First-principles data

r2SCAN+rVV10 predicts that the reaction [C2H5S]* + Mo(CO)6 → [C2H5S]Mo(CO)5* + CO at a full inhibitor layer of ethanethiol (bound by EtSH → C2H5S* + ½ H2; 5.0 per nm²), less one molecule per cell, on TiN (100), bare (1.78 nm² cell) has a Mo–S distance of the forming or breaking bond in the activated complex of 3.21 Å and a Mo–C distance of the forming or breaking bond in the activated complex of 2.86 Å.